Calculated properties

According to HSE06, SnZrI4Cl2 (space group P-1, No. 2) has a harmonic average of the effective mass of holes over crystal directions of 0.670 m0, a Hill-averaged shear modulus GH of 7.77 GPa, a Hill Young's modulus EH of 18.92 GPa, a largest normal-mode wavenumber at the simulation cell's Brillouin-zone center of 268.6 cm⁻¹, a mixing enthalpy with respect to R-3 SnZrCl6 and R-3 SnZrI6 of 16.76 meV/atom and a ν_VRH of 0.217.
At the r²SCAN+rVV10 level, Ta10VCr (space group C2/m) shows a mean atomic volume of 17.0 Å³ per atom.